First-principles data

| Formula | Space group | Case | expt. | Theory | Result |
|---|---|---|---|---|---|
| cubic Rb₂GeTeO₆ | Fm3̄m, No. 225 | - | - | DFT (r2SCAN) | ρ 6.38 g/cc; formation energy ΔEcp relative to the most competing phases 299 meV atom⁻¹; atomisation energy per atom 3.79 eV per atom; DOS(EF) 0.19 per eV per atom |
| tetragonal Ta₂Mn | I4/mmm, No. 139 | - | - | DFT (r2SCAN) | ρ 14.92 g/cc; formation energy ΔEcp relative to the most competing phases 18 meV atom⁻¹; atomisation energy per atom 6.41 eV per atom; DOS(EF) 0.35 per eV per atom |
| monoclinic AsTeSe₃ | P2₁/m, No. 11 | - | - | r2SCAN+rVV10 | ρ 5.38 g/cc; formation energy ΔEcp relative to the most competing phases 128 meV atom⁻¹; atomisation energy per atom 2.68 eV per atom; DOS(EF) 0.28 per eV per atom |
| hexagonal LuMn₆AlGe₅ | P6mm, No. 183 | - | - | DFT (r2SCAN) | ρ 7.86 g/cc; formation energy ΔEcp relative to the most competing phases 44 meV atom⁻¹; atomisation energy per atom 3.86 eV per atom; DOS(EF) 0.31 per eV per atom |
| hexagonal Li₃As (lithium arsenide) | P6₃/mmc, No. 194 | - | density 2.42 g/cm³ (hexagonal, calculated density) | r2SCAN+U+rVV10 | ρ 2.51 g/cc; formation energy ΔEcp relative to the most competing phases -110 meV atom⁻¹ |
| tetragonal CdZnSi₂P₄ | I4̄, No. 82 | - | - | DFT (r2SCAN) | ρ 3.71 g/cc; formation energy ΔEcp relative to the most competing phases 13 meV atom⁻¹; atomisation energy per atom 3.52 eV per atom |
| CoGa2Al6 | P-62m | - | - | DFT (r2SCAN) | ρ 4.25 g/cc; formation energy ΔEcp relative to the most competing phases 54 meV atom⁻¹; atomisation energy per atom 3.67 eV per atom; DOS(EF) 0.26 per eV per atom |
| cubic ScZr₃ | Pm3̄m, No. 221 | - | - | r2SCAN+rVV10 | ρ 5.71 g/cc; formation energy ΔEcp relative to the most competing phases 81 meV atom⁻¹; atomisation energy per atom 5.47 eV per atom; DOS(EF) 1.48 per eV per atom |
| antifluorite lithium selenide | Fm3̄m, No. 225 | - | density 2.83 g/cm³ (fluorite, X-ray), cohesive energy 3.34 eV per atom (heats of formation) | DFT (r2SCAN) | ρ 2.88 g/cc; formation energy ΔEcp relative to the most competing phases -338 meV atom⁻¹; atomisation energy per atom 3.32 eV per atom |
| tetragonal Ba₃Ta₂O₇ | I4/mmm, No. 139 | - | - | DFT (r2SCAN) | ρ 8.15 g/cc; formation energy ΔEcp relative to the most competing phases 43 meV atom⁻¹; atomisation energy per atom 6.56 eV per atom; DOS(EF) 0.23 per eV per atom |
| orthorhombic Er₆Ga₂Al | Immm, No. 71 | - | - | r2SCAN+rVV10 | ρ 8.49 g/cc; formation energy ΔEcp relative to the most competing phases 1 meV atom⁻¹; DOS(EF) 0.46 per eV per atom |
| monoclinic In₅S₇ | C2/m, No. 12 | - | - | DFT (r2SCAN) | ρ 4.83 g/cc; formation energy ΔEcp relative to the most competing phases 84 meV atom⁻¹; atomisation energy per atom 3.40 eV per atom; DOS(EF) 0.09 per eV per atom |
| MnCu4Sn | F-43m | - | - | DFT (r2SCAN) | ρ 8.56 g/cc; formation energy ΔEcp relative to the most competing phases 5 meV atom⁻¹; atomisation energy per atom 3.72 eV per atom; DOS(EF) 0.15 per eV per atom |
| BaPtIn6 | P4/mmm | - | - | DFT (r2SCAN) | ρ 8.00 g/cc; formation energy ΔEcp relative to the most competing phases 18 meV atom⁻¹; atomisation energy per atom 3.29 eV per atom; DOS(EF) 0.31 per eV per atom |
| rhombohedral KGdS₂ | R3̄m, No. 166 | - | - | r2SCAN+rVV10 | ρ 4.15 g/cc; formation energy ΔEcp relative to the most competing phases -190 meV atom⁻¹; atomisation energy per atom 5.00 eV per atom |
| orthorhombic MgNi₅As₂ | Immm, No. 71 | - | - | DFT (r2SCAN) | ρ 7.39 g/cc; formation energy ΔEcp relative to the most competing phases 40 meV atom⁻¹; atomisation energy per atom 4.08 eV per atom; DOS(EF) 0.59 per eV per atom |
| tetragonal TiTa₃C₄ | I4/mmm, No. 139 | - | - | DFT (r2SCAN) | ρ 12.19 g/cc; formation energy ΔEcp relative to the most competing phases 0 meV atom⁻¹; atomisation energy per atom 8.19 eV per atom; DOS(EF) 0.30 per eV per atom |
| orthorhombic LaAuAl | Pnma, No. 62 | - | - | DFT (r2SCAN) | ρ 8.67 g/cc; formation energy ΔEcp relative to the most competing phases 23 meV atom⁻¹; atomisation energy per atom 4.44 eV per atom; DOS(EF) 0.81 per eV per atom |
| rhombohedral ZnAlSbTe | R3m, No. 160 | - | - | r2SCAN+rVV10 | ρ 4.89 g/cc; atomisation energy per atom 2.93 eV per atom; DOS(EF) 0.024 per eV per atom |
| tetragonal BaRh₂Ga₂ | I4/mmm, No. 139 | - | - | DFT (r2SCAN) | ρ 7.91 g/cc; formation energy ΔEcp relative to the most competing phases 201 meV atom⁻¹; atomisation energy per atom 4.25 eV per atom; DOS(EF) 0.51 per eV per atom |
| orthorhombic Li₅YS₄ | Immm, No. 71 | - | - | r2SCAN+rVV10 | ρ 2.29 g/cc; formation energy ΔEcp relative to the most competing phases 50 meV atom⁻¹; atomisation energy per atom 4.19 eV per atom |
| orthorhombic Nb₈Ru | Fmmm, No. 69 | - | - | r2SCAN+rVV10 | ρ 9.02 g/cc; formation energy ΔEcp relative to the most competing phases 9 meV atom⁻¹; atomisation energy per atom 6.88 eV per atom; DOS(EF) 0.96 per eV per atom |
| orthorhombic Th₄BS₃ | Cmmm, No. 65 | - | - | DFT (r2SCAN) | ρ 9.16 g/cc; formation energy ΔEcp relative to the most competing phases 3 meV atom⁻¹; atomisation energy per atom 6.51 eV per atom; DOS(EF) 0.53 per eV per atom |
| orthorhombic V₃Mn₄Al | Pmmm, No. 47 | - | - | r2SCAN+rVV10 | ρ 6.21 g/cc; formation energy ΔEcp relative to the most competing phases 10 meV atom⁻¹; atomisation energy per atom 4.34 eV per atom; DOS(EF) 0.36 per eV per atom |
| B2 LaAg | - | - | - | DFT (r2SCAN) | ρ 7.37 g/cc; formation energy ΔEcp relative to the most competing phases 7 meV atom⁻¹; atomisation energy per atom 3.66 eV per atom; DOS(EF) 0.74 per eV per atom |
| defect chalcopyrite CdAl₂Te₄ | - | - | density 5.1 g/cm³ (defect chalcopyrite, structure uncertain) | r2SCAN+rVV10 | ρ 4.97 g/cc; formation energy ΔEcp relative to the most competing phases -26 meV atom⁻¹; atomisation energy per atom 3.25 eV per atom |
| Ti(SeO3)2 | P21/c | - | - | DFT (r2SCAN) | ρ 3.94 g/cc; formation energy ΔEcp relative to the most competing phases -55 meV atom⁻¹; atomisation energy per atom 4.61 eV per atom |
| ZnSc₂O₄ spinel | - | - | - | r2SCAN+rVV10 | ρ 4.42 g/cc; formation energy ΔEcp relative to the most competing phases 41 meV atom⁻¹; atomisation energy per atom 6.30 eV per atom |
| BaMg4Pb2 | P42/mnm | no spin | - | DFT (r2SCAN) | ρ 5.40 g/cc; atomisation energy per atom 2.42 eV per atom; DOS(EF) 0.407 per eV per atom |
| orthorhombic Cu₂CdSiS₄ | Pmn2₁, No. 31 | - | density 4.27 g/cm³ (orthorhombic, X-ray density) | r2SCAN+rVV10 | ρ 4.35 g/cc; formation energy ΔEcp relative to the most competing phases -16 meV atom⁻¹; atomisation energy per atom 3.98 eV per atom |
| tetragonal Zn₂SnSiP₄ | I4̄, No. 82 | - | - | DFT (r2SCAN) | ρ 4.03 g/cc; formation energy ΔEcp relative to the most competing phases 9 meV atom⁻¹; atomisation energy per atom 3.38 eV per atom |
| orthorhombic MgZn₂Te₃ | Imm2, No. 44 | - | - | r2SCAN+rVV10 | ρ 4.99 g/cc; formation energy ΔEcp relative to the most competing phases 15 meV atom⁻¹; atomisation energy per atom 2.80 eV per atom |